[r2SCAN meta-GGA] SrPd3Bi2 (space group C2/m): small-sphere absorption in water over the 400–700 nm range = 20 μm²/μm³, small-sphere absorption in water over the 700–1350 nm range = 7.0 μm²/μm³
[r2SCAN meta-GGA] ordered Zr0.5Ti0.5Si (space group Pmn2_1): Zr-site Vzz = -2.60 ×10²¹ V/m², asymmetry parameter η of the Zr EFG tensor = 0.65, magnitude of the Zr quadrupole coupling constant = 11.1 MHz, highest nuclear quadrupole resonance frequency of zirconium = 3.11 MHz, Ti-site Vzz = -1.24 ×10²¹ V/m², asymmetry parameter η of the Ti EFG tensor = 0.16
[r2SCAN meta-GGA] Dy4B4O11F2 (space group C2/c) (remark: 4f levels left out): hydrostatic pressure coefficient of the energy gap = 15.6 meV/GPa, theoretical dE_g/d ln V = -2.50 eV, theoretical volume deformation potential of the minimum direct band gap = -2.40 eV, hydrostatic bulk modulus = 160 GPa
[r2SCAN meta-GGA] NH4CsF2 (space group Pnma): Cs-site Vzz = -4.19 ×10²¹ V/m², asymmetry parameter η of the Cs EFG tensor = 0.10, magnitude of the Cs quadrupole coupling constant = 0.348 MHz, highest nuclear quadrupole resonance frequency of cesium = 0.074 MHz, N-site Vzz = 0.60 ×10²¹ V/m², asymmetry parameter η of the N EFG tensor = 0.67